Relaxed structures from a DFT study of Sn on Ga's site at the As core of the 30° Shockley partial in GaAs (F-43m)

They can include metastable forms and reference structures, such as a clean host or a free molecule. Learned potentials proposed many of the starting structures, and made any amorphous part.

The defect in the dipole's cell (As288Ga287Sn, charge +1), relaxed in r2SCAN:
576
Lattice="21.4436 -19.6645 0.9696 20.3312 19.6645 -0.8532 0 0 16.0337" pbc="T T T"
As 12.495 9.409 -0.361
Ga 28.707 10.163 -0.286
As 17.198 6.136 -0.184
As 24.145 6.114 -0.153
Ga 19.518 6.942 -0.151
Ga 26.45 6.917 -0.206
As 19.488 9.395 -0.164
As 26.406 9.37 -0.21
Ga 14.829 10.216 -0.233
Ga 21.802 10.207 -0.158
As 14.855 12.676 -0.206
As 21.913 2.848 -0.072
Ga 17.268 3.688 -0.118
Ga 24.218 3.662 -0.098
As 21.799 12.662 -0.122
Ga 17.185 13.488 -0.132
Ga 24.102 13.483 -0.149
As 24.129 15.935 -0.074
Ga 22.03 0.397 0.045
As 17.25 15.943 -0.046
Ga 19.578 16.779 -0.019
As 12.978 -0.433 0.141
Ga 15.229 0.428 0.052
Ga 26.864 -2.86 0.237
Ga 13.043 -2.883 0.283
As 31.644 -3.587 0.394
Sn 10.732 -6.321 0.464
Ga 31.624 -6.068 0.495
As 10.758 -3.766 0.481
As 8.251 -7.056 0.601
Ga 6.085 -2.889 0.722
Ga 33.999 -2.809 0.861
As 6.136 -0.418 0.861
Ga 3.894 0.448 0.968
As 41.223 -0.423 1.1
Ga 38.933 0.411 1.161
As 4.217 2.889 1.204
As 34.162 -0.367 1.279
Ga 6.577 3.694 1.267
As 6.636 6.149 1.369
Ga 34.49 3.74 1.506
As 34.529 6.184 1.537
Ga 8.981 6.933 1.557
Ga 11.329 10.255 1.617
As 11.429 2.816 1.683
As 32.19 2.992 1.675
As 13.691 6.134 1.721
Ga 29.907 6.979 1.674
As 29.887 9.426 1.701
As 9.578 -0.598 1.768
Ga 13.747 3.68 1.798
Ga 27.68 3.67 1.85
As 27.619 6.128 1.791
Ga 16.02 6.948 1.806
As 16.001 9.403 1.785
As 22.956 9.386 1.843
Ga 18.325 10.214 1.838
Ga 25.263 10.195 1.809
As 25.238 12.649 1.842
As 18.436 2.859 1.91
As 25.382 2.852 1.91
Ga 20.749 3.67 1.92
As 20.679 6.122 1.862
Ga 22.991 6.932 1.853
As 18.337 12.669 1.875
Ga 20.653 13.489 1.894
As 23.221 -0.421 2.047
As 30.043 -0.411 1.954
Ga 25.523 0.399 2.009
As 20.705 15.944 1.978
Ga 23.017 16.779 1.961
As 16.283 -0.41 2.114
Ga 11.771 0.407 2.079
Ga 18.583 0.412 2.069
As 18.73 -16.789 2.209
Ga 21.04 -15.957 2.176
As 21.047 -3.685 2.19
Ga 16.426 -2.86 2.217
Ga 23.361 -2.871 2.191
As 21.107 -13.502 2.251
Ga 16.501 -12.675 2.312
Ga 23.426 -12.683 2.261
As 16.508 -10.222 2.336
As 23.451 -10.227 2.289
Ga 18.818 -9.406 2.29
Ga 25.776 -9.413 2.332
As 18.796 -6.953 2.274
As 25.77 -6.957 2.305
Ga 21.11 -6.137 2.256
As 14.125 -3.694 2.313
As 28.054 -3.68 2.284
Ga 30.374 -2.824 2.321
Ga 14.215 -6.141 2.358
Ga 28.095 -6.136 2.378
Ga 32.17 0.65 2.377
As 30.45 -10.257 2.483
Ga 11.883 -9.5 2.476
As 32.793 -6.934 2.535
Ga 9.527 -2.97 2.451
As 11.934 -7.043 2.619
Ga 7.191 -6.182 2.665
As 7.234 -3.744 2.676
Ga 35.135 -6.15 2.757
As 35.19 -3.693 2.843
Ga 7.48 0.429 2.752
Ga 37.544 -2.89 2.937
As 2.83 -0.422 2.978
Ga 0.544 0.423 3.037
As 37.79 -0.437 3.147
Ga 35.507 0.363 3.244
As 7.793 2.837 3.26
As 35.617 2.853 3.461
Ga 10.169 3.592 3.609
As 10.164 6.075 3.594
Ga 33.383 6.97 3.566
As 12.495 9.407 3.649
Ga 31.083 3.839 3.69
As 31.051 6.256 3.682
Ga 12.493 6.934 3.7
Ga 28.729 10.215 3.727
As 14.929 2.858 3.846
As 28.841 2.857 3.842
As 17.191 6.126 3.826
Ga 26.463 6.941 3.801
As 19.488 9.393 3.844
As 26.427 9.395 3.8
Ga 14.826 10.221 3.777
As 14.845 12.683 3.806
As 21.919 2.853 3.934
Ga 17.257 3.674 3.895
Ga 24.221 3.667 3.908
As 24.158 6.122 3.854
Ga 19.513 6.938 3.859
Ga 21.803 10.209 3.852
As 21.806 12.666 3.887
Ga 17.176 13.489 3.882
Ga 24.112 13.49 3.868
As 24.172 15.948 3.934
Ga 22.066 0.403 4.042
Ga 28.914 0.375 3.979
As 17.232 15.944 3.974
Ga 19.557 16.777 3.996
As 19.771 -0.416 4.064
As 26.628 -0.425 4.057
Ga 15.063 0.416 4.088
As 22.182 -16.781 4.174
Ga 17.578 -15.966 4.231
Ga 24.51 -15.949 4.185
As 17.584 -3.687 4.219
As 24.534 -3.693 4.219
Ga 19.888 -2.866 4.185
As 12.735 -0.428 4.2
As 17.641 -13.506 4.299
As 24.583 -13.496 4.269
Ga 19.951 -12.684 4.264
Ga 26.915 -12.682 4.332
As 19.968 -10.227 4.292
Ga 22.285 -9.41 4.289
As 22.27 -6.956 4.27
Ga 17.651 -6.138 4.283
Ga 24.591 -6.145 4.294
Ga 12.947 -2.872 4.306
Ga 26.852 -2.868 4.253
As 26.951 -10.222 4.351
Ga 15.358 -9.418 4.352
As 15.347 -6.966 4.353
As 29.3 -6.934 4.408
As 31.66 -3.585 4.399
As 13.06 -10.257 4.452
Ga 29.286 -9.406 4.46
Ga 10.646 -6.12 4.541
Ga 31.63 -6.067 4.5
As 10.639 -3.647 4.513
As 8.374 -6.998 4.617
Ga 6.153 -2.891 4.736
As 6.411 -0.431 4.822
Ga 34.04 -2.847 4.854
Ga 4.082 0.422 4.941
Ga 32.256 0.645 4.861
As 41.151 -0.424 5.13
Ga 38.863 0.414 5.203
As 4.246 2.877 5.203
As 34.38 -0.434 5.275
Ga 6.592 3.683 5.262
As 6.646 6.142 5.365
Ga 34.512 3.744 5.486
As 34.539 6.185 5.548
As 32.229 2.971 5.638
Ga 8.986 6.933 5.558
Ga 11.329 10.257 5.625
As 11.386 2.79 5.714
As 13.678 6.115 5.734
Ga 29.901 6.997 5.711
As 29.888 9.437 5.717
Ga 13.725 3.654 5.816
Ga 27.671 3.677 5.828
As 27.616 6.135 5.799
Ga 16.01 6.937 5.814
As 15.997 9.395 5.79
Ga 18.323 10.208 5.845
Ga 25.264 10.195 5.816
As 30.244 -0.354 5.948
As 18.441 2.858 5.916
As 25.376 2.853 5.919
Ga 20.752 3.67 5.927
As 20.682 6.122 5.868
Ga 22.993 6.932 5.858
As 22.957 9.385 5.851
As 25.249 12.646 5.853
As 18.338 12.664 5.88
Ga 20.654 13.488 5.899
Ga 18.599 0.411 6.04
Ga 25.485 0.399 6.047
As 20.712 15.943 5.976
Ga 23.024 16.785 5.956
As 16.306 -0.418 6.06
As 23.195 -0.423 6.075
As 18.716 -16.787 6.221
Ga 21.03 -15.955 6.188
As 21.044 -3.686 6.204
Ga 16.418 -2.867 6.21
Ga 23.356 -2.873 6.204
As 21.102 -13.5 6.261
Ga 16.507 -12.67 6.319
Ga 23.421 -12.675 6.271
As 16.508 -10.219 6.349
As 23.452 -10.22 6.297
Ga 18.818 -9.405 6.302
Ga 25.779 -9.405 6.343
As 18.797 -6.953 6.291
As 25.779 -6.948 6.313
Ga 14.168 -6.155 6.348
Ga 21.109 -6.138 6.27
As 14.123 -3.705 6.286
As 28.077 -3.661 6.288
Ga 30.403 -2.787 6.319
Ga 11.626 0.392 6.274
Ga 11.873 -9.452 6.445
As 11.872 -7.006 6.449
Ga 28.108 -6.122 6.384
As 30.451 -10.257 6.49
As 32.79 -6.933 6.546
Ga 7.214 -6.208 6.646
Ga 9.514 -2.997 6.639
As 7.219 -3.77 6.72
Ga 35.129 -6.148 6.777
As 35.174 -3.689 6.879
As 2.868 -0.414 6.917
Ga 37.524 -2.879 6.958
Ga 0.577 0.423 6.993
Ga 7.345 0.443 6.952
As 37.706 -0.42 7.203
As 9.513 -0.605 7.258
Ga 35.411 0.439 7.335
As 7.756 2.859 7.289
As 35.602 2.896 7.481
Ga 10.147 3.609 7.631
As 10.155 6.086 7.606
Ga 33.372 6.987 7.567
Ga 31.086 3.722 7.675
As 31.07 6.176 7.677
Ga 12.489 6.936 7.708
As 12.494 9.408 7.656
Ga 28.717 10.221 7.731
As 28.814 2.882 7.839
As 17.197 6.134 7.833
Ga 26.455 6.932 7.811
As 26.423 9.385 7.808
Ga 14.829 10.216 7.784
As 14.853 12.675 7.811
Ga 29.002 0.436 7.912
As 14.95 2.855 7.851
As 21.915 2.85 7.944
Ga 17.264 3.684 7.898
Ga 24.22 3.667 7.918
As 24.151 6.12 7.864
Ga 19.517 6.941 7.865
As 19.487 9.394 7.853
Ga 21.802 10.207 7.859
As 21.8 12.661 7.895
Ga 17.183 13.488 7.885
Ga 24.105 13.48 7.868
As 24.132 15.934 7.943
As 26.702 -0.412 8.033
As 17.249 15.943 7.971
Ga 19.577 16.78 7.999
As 19.727 -0.415 8.081
Ga 15.218 0.419 8.069
Ga 22.03 0.399 8.061
As 22.191 -16.782 8.173
Ga 17.579 -15.961 8.247
Ga 24.518 -15.952 8.183
As 17.566 -3.683 8.227
As 24.545 -3.685 8.225
Ga 19.873 -2.865 8.194
As 12.971 -0.452 8.158
As 17.641 -13.503 8.31
As 24.587 -13.498 8.268
Ga 19.951 -12.683 8.275
Ga 26.921 -12.692 8.334
As 19.973 -10.226 8.3
Ga 22.289 -9.408 8.299
As 22.279 -6.954 8.278
Ga 17.627 -6.136 8.288
Ga 24.599 -6.139 8.301
Ga 12.988 -2.91 8.303
Ga 26.865 -2.859 8.253
As 13.031 -10.225 8.446
As 26.952 -10.229 8.357
Ga 15.34 -9.413 8.36
As 15.318 -6.959 8.35
As 29.296 -6.937 8.418
As 31.644 -3.587 8.411
Ga 29.285 -9.41 8.467
Ga 10.723 -6.301 8.486
Ga 31.624 -6.068 8.511
As 10.758 -3.893 8.495
As 8.389 -7.008 8.615
Ga 6.091 -2.894 8.741
Ga 33.999 -2.81 8.878
As 6.136 -0.422 8.879
Ga 3.897 0.448 8.986
As 41.222 -0.422 9.117
Ga 38.932 0.411 9.178
As 4.218 2.888 9.221
As 34.163 -0.368 9.296
Ga 6.578 3.692 9.284
As 6.636 6.148 9.386
Ga 34.49 3.738 9.521
As 34.53 6.181 9.548
Ga 8.981 6.933 9.573
Ga 11.329 10.255 9.634
As 11.428 2.814 9.699
As 32.19 2.991 9.691
As 13.69 6.133 9.738
Ga 29.906 6.987 9.687
As 29.89 9.43 9.708
As 9.581 -0.612 9.782
Ga 13.745 3.679 9.813
As 27.621 6.13 9.806
Ga 16.019 6.947 9.822
As 16 9.402 9.801
Ga 25.265 10.2 9.818
As 18.435 2.858 9.926
As 25.383 2.853 9.926
Ga 20.748 3.671 9.936
Ga 27.68 3.672 9.866
As 20.68 6.123 9.878
Ga 22.992 6.934 9.869
As 22.958 9.387 9.859
Ga 18.325 10.213 9.854
As 18.335 12.669 9.891
As 25.256 12.652 9.851
Ga 20.651 13.489 9.908
As 30.043 -0.411 9.971
Ga 25.523 0.4 10.025
As 20.705 15.944 9.994
Ga 23.018 16.779 9.975
As 16.281 -0.412 10.129
As 23.222 -0.421 10.064
Ga 11.767 0.403 10.09
Ga 18.581 0.411 10.085
As 18.73 -16.789 10.226
Ga 21.04 -15.957 10.193
As 21.048 -3.685 10.205
Ga 16.417 -2.862 10.23
Ga 23.361 -2.87 10.208
As 21.107 -13.502 10.268
Ga 16.501 -12.674 10.328
Ga 23.426 -12.683 10.278
As 16.507 -10.222 10.348
As 23.451 -10.227 10.306
Ga 18.817 -9.406 10.306
Ga 25.776 -9.413 10.349
As 18.799 -6.953 10.285
As 25.77 -6.957 10.323
Ga 21.111 -6.137 10.271
As 14.122 -3.7 10.319
As 28.054 -3.68 10.301
Ga 30.375 -2.824 10.337
Ga 14.163 -6.151 10.362
Ga 28.096 -6.136 10.395
Ga 9.548 -2.999 10.417
Ga 32.17 0.65 10.393
As 30.45 -10.257 10.5
Ga 11.873 -9.449 10.478
As 11.869 -7.002 10.499
As 32.793 -6.934 10.552
Ga 7.221 -6.196 10.626
As 7.247 -3.753 10.688
Ga 35.134 -6.15 10.774
Ga 7.49 0.423 10.764
As 35.19 -3.693 10.86
Ga 37.544 -2.89 10.954
As 2.829 -0.422 10.994
Ga 0.544 0.423 11.054
As 37.79 -0.437 11.164
Ga 35.507 0.362 11.261
As 7.795 2.833 11.276
As 35.617 2.853 11.477
Ga 10.169 3.592 11.623
As 10.164 6.075 11.611
Ga 33.383 6.968 11.571
Ga 31.083 3.838 11.705
As 31.05 6.255 11.693
Ga 12.493 6.934 11.716
As 12.495 9.407 11.666
Ga 28.729 10.215 11.727
As 17.191 6.127 11.842
Ga 26.463 6.941 11.815
As 26.428 9.395 11.812
Ga 14.827 10.221 11.793
As 14.845 12.683 11.823
As 14.93 2.858 11.861
As 21.919 2.853 11.95
As 28.841 2.856 11.857
Ga 17.258 3.674 11.911
Ga 24.222 3.667 11.924
As 24.158 6.122 11.87
Ga 19.513 6.938 11.874
As 19.488 9.393 11.86
Ga 21.803 10.209 11.866
As 21.806 12.666 11.9
Ga 17.176 13.489 11.899
Ga 24.113 13.49 11.866
As 24.174 15.948 11.947
Ga 28.914 0.374 11.996
As 17.231 15.944 11.991
Ga 19.557 16.777 12.012
As 19.771 -0.416 12.079
As 26.628 -0.425 12.073
Ga 15.064 0.417 12.101
Ga 22.066 0.403 12.058
As 22.183 -16.781 12.191
Ga 17.578 -15.966 12.248
Ga 24.51 -15.949 12.202
As 17.585 -3.688 12.23
As 24.534 -3.693 12.236
Ga 19.888 -2.866 12.2
As 12.737 -0.428 12.213
As 17.641 -13.506 12.315
As 24.583 -13.496 12.286
Ga 19.951 -12.684 12.281
Ga 26.915 -12.682 12.348
As 19.968 -10.227 12.308
Ga 22.285 -9.41 12.306
As 15.348 -6.967 12.34
As 22.27 -6.956 12.286
Ga 17.652 -6.138 12.289
Ga 24.591 -6.145 12.311
Ga 12.947 -2.872 12.306
Ga 26.852 -2.868 12.27
As 13.06 -10.259 12.438
As 26.951 -10.222 12.367
Ga 15.359 -9.419 12.365
As 29.3 -6.934 12.425
As 31.66 -3.585 12.416
Ga 29.286 -9.406 12.477
Ga 10.648 -6.122 12.451
Ga 31.63 -6.067 12.517
As 10.64 -3.65 12.509
As 8.378 -6.998 12.614
Ga 6.157 -2.893 12.735
As 6.412 -0.433 12.834
Ga 34.04 -2.847 12.871
Ga 32.256 0.645 12.877
Ga 4.083 0.422 12.956
As 41.151 -0.424 13.147
Ga 38.862 0.414 13.22
As 4.247 2.877 13.219
As 34.38 -0.434 13.292
Ga 6.593 3.683 13.276
As 6.646 6.142 13.381
Ga 34.512 3.745 13.502
As 34.537 6.187 13.56
Ga 8.986 6.933 13.574
Ga 11.329 10.257 13.642
As 11.387 2.794 13.73
As 32.228 2.971 13.654
Ga 29.901 6.987 13.724
As 29.884 9.432 13.724
Ga 13.727 3.656 13.831
Ga 27.67 3.674 13.844
As 13.678 6.117 13.751
As 27.614 6.132 13.814
Ga 16.011 6.938 13.83
As 15.997 9.396 13.807
Ga 25.261 10.191 13.825
As 18.442 2.859 13.932
As 25.375 2.851 13.935
Ga 20.753 3.67 13.943
As 20.681 6.122 13.884
Ga 22.993 6.931 13.873
As 22.955 9.384 13.866
Ga 18.324 10.208 13.862
As 25.233 12.644 13.861
As 18.339 12.664 13.896
Ga 20.656 13.488 13.913
As 30.244 -0.354 13.965
As 20.713 15.944 13.992
Ga 23.024 16.785 13.968
As 16.308 -0.415 14.075
As 23.195 -0.424 14.091
Ga 18.602 0.412 14.056
Ga 25.485 0.398 14.064
As 18.715 -16.787 14.238
Ga 21.03 -15.955 14.205
As 21.044 -3.687 14.22
Ga 16.428 -2.864 14.223
Ga 23.356 -2.873 14.22
As 21.102 -13.499 14.278
Ga 16.507 -12.672 14.335
Ga 23.421 -12.675 14.288
As 23.452 -10.22 14.314
Ga 18.819 -9.405 14.318
As 11.936 -7.055 14.323
As 18.795 -6.953 14.302
As 25.778 -6.948 14.33
Ga 14.224 -6.145 14.349
Ga 21.108 -6.138 14.285
As 14.13 -3.7 14.291
As 28.077 -3.661 14.305
Ga 30.403 -2.787 14.336
Ga 11.631 0.397 14.283
As 16.51 -10.221 14.362
Ga 11.883 -9.51 14.446
Ga 25.779 -9.405 14.359
Ga 28.107 -6.122 14.401
As 30.451 -10.257 14.507
As 32.79 -6.933 14.563
Ga 7.187 -6.197 14.609
Ga 9.498 -2.973 14.607
As 7.216 -3.765 14.734
Ga 35.129 -6.147 14.794
As 35.174 -3.689 14.896
As 2.868 -0.414 14.932
Ga 37.524 -2.878 14.975
Ga 0.577 0.423 15.01
Ga 7.339 0.449 14.963
As 37.706 -0.419 15.22
As 9.512 -0.592 15.269
As 7.755 2.862 15.305
Ga 35.41 0.44 15.352
As 35.601 2.898 15.498
Ga 10.147 3.61 15.647
As 10.155 6.086 15.622
Ga 33.374 6.976 15.584
Ga 31.086 3.719 15.692
As 31.069 6.175 15.694
Ga 12.49 6.937 15.725
Ga 29.001 0.435 15.929
As 14.954 2.861 15.868
As 28.813 2.881 15.856
As 26.701 -0.412 16.05
As 19.727 -0.415 16.098
As 22.191 -16.782 16.189
Ga 24.518 -15.952 16.199
As 17.567 -3.683 16.243
As 24.544 -3.685 16.242
Ga 19.875 -2.865 16.21
Ga 17.579 -15.962 16.264
As 17.64 -13.503 16.327
As 24.587 -13.498 16.285
Ga 19.951 -12.683 16.292
Ga 26.921 -12.692 16.35
As 19.972 -10.226 16.317
Ga 22.289 -9.408 16.316
As 22.276 -6.953 16.295
Ga 17.637 -6.135 16.305
Ga 24.597 -6.139 16.318
As 26.952 -10.229 16.374
Ga 15.351 -9.42 16.376
As 15.326 -6.965 16.367
As 29.296 -6.937 16.435
As 13.039 -10.23 16.464
Ga 29.285 -9.41 16.484
